Calculated properties

1. monoclinic AuGeSiP3 (Cc): hybrid DFT (HSE06) calculated energy gap 0.47 eV
2. monoclinic tin(IV) pyrophosphate (P21/c): G0W0 with spin-orbit coupling calculated energy gap 7.92 eV
3. rhombohedral ordered Hg0.5Cd0.5Br2 (R-3m): hybrid DFT (HSE06) calculated energy gap 3.05 eV
4. tetragonal AgGaSi2As2P2 (P-4): hybrid DFT (HSE06) calculated energy gap 1.33 eV
5. Ca2Bi2TiTa2O12 (P1): hybrid DFT (HSE06) calculated energy gap 3.89 eV
6. orthorhombic Mg2NbO2F3 (Pmn21): r²SCAN0 calculated energy gap 3.32 eV
7. triclinic BaTeF6 (P-1): r²SCAN+rVV10 calculated energy gap 4.64 eV
8. trigonal CsPrMgCd2S5 (P3m1): hybrid DFT (HSE06) (remark: 4f levels left out) calculated energy gap 2.97 eV